First-principles data

Interstitial Fe (Feᵢ) in sapphire (Al₂O₃) (net charge +1, spin state S = 3/2, defect symmetry ~Ci) was studied in HSE, where its net spin on all the Al atoms equals -0.03 electrons, its net spin on all the Fe atoms equals 2.78 electrons and its net spin on all the O atoms equals 0.25 electrons.

Within HSE, Al on Si's site in α-quartz SiO2 in P3221 (charge 0, spin 1/2, about C1 symmetry) (remark: HSE06, which gave the structure, may spread the hole too far) is found to have a net spin on all the Al atoms of -0.01 electrons, a net spin on all the O atoms of 1.02 electrons and a net spin on all the Si atoms of -0.01 electrons.